Relaxed structures from a DFT study of one impact of a neutral 25 eV Ar atom on α-cristobalite SiO2(101) with 4.9 single silanols per nm², after adding 2.5 HF per nm²; incident along the normal, on a line that passes 1.30 Å from O 1.1 Å below the top and 0.26 Å from Si 2.1 Å below the top

They can include metastable forms, forms that only their symmetry keeps from distorting, and reference structures, such as a clean host or a free molecule. Many lattices were held, and may come from another functional. Learned potentials proposed many of the starting structures, and made any amorphous part.

A slab (4 F, 20 H, 64 O and 32 Si atoms), relaxed in r2SCAN with the first 40 atoms held:
120
Lattice="-2.0524 12.6918 0 -12.8567 0 0 0 0 23.3" pbc="T T F"
H -5.777 2.814 2
H -9.504 5.987 2
H -13.231 9.16 2
H -4.102 12.333 2
H -11.127 0.184 2.474
H -1.997 3.357 2.474
H -5.725 6.53 2.474
H -9.452 9.703 2.474
O -6.996 1.102 3.332
O -10.724 4.275 3.332
O -1.594 7.448 3.332
O -5.321 10.621 3.332
Si -6.268 2.542 3.355
Si -9.995 5.715 3.355
Si -13.722 8.888 3.355
Si -4.593 12.061 3.355
Si -10.603 0.295 3.843
O -3.59 0.518 3.774
Si -1.473 3.467 3.843
O -7.317 3.691 3.774
Si -5.201 6.64 3.843
O -11.045 6.864 3.774
Si -8.928 9.813 3.843
O -1.915 10.037 3.774
O -12.857 2.816 3.898
O -3.727 5.989 3.898
O -7.455 9.162 3.898
O -11.182 12.335 3.898
Si -7.625 0.017 4.345
O -10.474 1.84 4.29
Si -11.352 3.19 4.345
O -1.344 5.013 4.29
Si -2.223 6.363 4.345
O -5.071 8.186 4.29
Si -5.95 9.536 4.345
O -8.799 11.358 4.29
O -5.051 2.577 4.414
O -8.778 5.75 4.414
O -12.506 8.923 4.414
O -3.376 12.096 4.414
Si -3.753 1.717 4.85
O -2.445 2.669 4.868
Si -7.48 4.89 4.85
O -6.172 5.842 4.868
Si -11.207 8.063 4.85
O -9.9 9.015 4.868
Si -2.078 11.236 4.85
O -13.627 12.188 4.868
O -7.562 0.623 5.853
O -11.288 3.795 5.853
O -2.159 6.969 5.853
O -5.887 10.142 5.853
O -3.953 1.122 6.341
O -7.68 4.295 6.341
O -11.407 7.468 6.341
O -2.277 10.641 6.341
Si -8.107 0.376 7.356
O -12.631 2.152 7.386
Si -11.834 3.549 7.356
O -3.502 5.325 7.385
Si -2.705 6.722 7.355
O -7.229 8.498 7.385
Si -6.433 9.895 7.355
O -10.956 11.671 7.385
Si -3.288 1.306 7.81
O -9.106 1.577 7.776
Si -7.015 4.48 7.81
O -12.833 4.75 7.776
Si -10.742 7.652 7.81
O -3.704 7.923 7.776
Si -14.47 10.825 7.81
O -7.431 11.096 7.776
O -1.839 0.6 7.898
O -5.566 3.773 7.898
O -9.293 6.946 7.898
O -13.021 10.119 7.898
O -3.108 2.867 8.173
O -6.835 6.04 8.173
O -10.563 9.213 8.173
O -14.29 12.386 8.173
O -6.899 0.409 8.438
Si -0.334 0.992 8.374
O -10.626 3.582 8.438
Si -4.061 4.165 8.374
O -1.497 6.755 8.437
Si -7.789 7.338 8.374
O -5.224 9.928 8.437
Si -11.516 10.51 8.374
Si -9.279 2.79 8.82
Si -13.007 5.963 8.82
Si -3.878 9.136 8.82
Si -7.605 12.309 8.82
O -4.283 0.597 8.874
O -8.01 3.77 8.874
O -11.737 6.943 8.874
O -2.608 10.116 8.874
O -0.23 1.384 9.933
O -3.957 4.557 9.933
O -7.684 7.729 9.933
O -11.411 10.902 9.933
F -9.427 2.217 10.295
F -13.155 5.39 10.294
F -4.026 8.563 10.294
F -7.753 11.735 10.294
H -0.877 2.033 10.366
H -4.604 5.206 10.366
H -8.331 8.379 10.366
H -12.058 11.552 10.365
H -11.768 0.324 10.768
H -2.639 3.497 10.77
H -6.366 6.67 10.769
H -10.093 9.843 10.77
O -1.797 3.132 11.124
O -5.524 6.305 11.124
O -9.251 9.478 11.124
O -12.977 12.653 11.122
H -10.372 0.751 11.238
H -1.243 3.922 11.244
H -4.97 7.095 11.244
H -8.697 10.268 11.244
